Computed values

compound; system; functional; remark; result
bare Ir(111); "band of the rock of CH2 bonded to two C (the lower in wavenumber of 2 such; 2 modes per cell) at the reacting site after the step Ru(EtCp)2 → C14H17Ru* + H* (Ru(EtCp)2 dissociates at a C-H bond of an ethyl's CH3), 1.0 nm² cell"; PBEsol; "such values missed their lab check in r2SCAN+rVV10; the product may have lower forms"; intensity-weighted average harmonic wavenumber 338 cm-1
β-Si3N4(10-10) with NH2 and NH coverages of 4.5 and 4.5 nm⁻²; band of the antisymmetric C-H stretch of CH3 bonded to Si (6 modes per cell) at the reacting site after the step N-H* + SiMe3(NMe2) → N-SiMe3* + HNMe2, 1.3 nm² cell; r2SCAN+rVV10; "such values missed their lab check in r2SCAN+rVV10; the product may have lower forms"; "intensity-weighted average harmonic wavenumber 3095 cm-1; anharmonic wavenumber estimated from a Morse potential 2967 cm-1; harmonic frequency with H replaced by D 2289 cm-1"
GaAs (gallium monoarsenide); Si-O pair (Si_{As}–O_{As}), charge 0, Cs symmetry, local vibrational mode: the 6th highest of 6; r2SCAN; may lie within the host's longitudinal optical band; harm. freq. 289 cm-1
(101)-oriented alpha-cristobalite SiO2 with 4.9 Q3 Si-OH surface sites per nm²; "band of the Mo-Cl stretch of Cl bonded to Mo (mixed with the skeletal bend at Mo bonded to three Cl and two O; one mode per cell) at the reacting site before the step O-MoOCl3* + H2S → O-MoOCl2(SH)* + HCl (earlier: MoOCl4 binds at O-H and loses Cl as HCl), 1.6 nm² cell"; r2SCAN+rVV10; "such values missed their lab check in r2SCAN+rVV10; less sure, as it couples to atoms that were held"; "harm. freq. 323 cm-1; harmonic frequency with H replaced by D 322 cm-1"